Calculated properties

Crystal & Symmetry & System & Method & Remark & Result \\
\hline
alpha-quartz SiO2 & P3221 & C on O's site next to P on Si's site, charge +1, C1 symmetry, atom: the defect's C, with 1 P and 1 Si as neighbours & DFT-r2SCAN & - & Einstein frequency along the stiffest axis (all other atoms fixed) 1022 1/cm; Einstein-oscillator wavenumber ν̃_E for one atom vibrating along its second-stiffest axis in an otherwise rigid lattice 447 1/cm; Einstein wavenumber along the softest principal axis (all other atoms fixed) 322 1/cm \\
amorphous InGaZnO4 (cooled at 3 K/ps) & - & O atom (bonded to 1 Ga and 2 Zn at 1.79 to 1.97 Å), defect-free, quenched sample 8 & DFT-r2SCAN & such values missed their lab check; a learned potential made the glass & nuclear quadrupole coupling constant C_Q of ¹⁷O 4.89 MHz; asymmetry η$_Q$ of the quadrupole coupling tensor 0.30 \\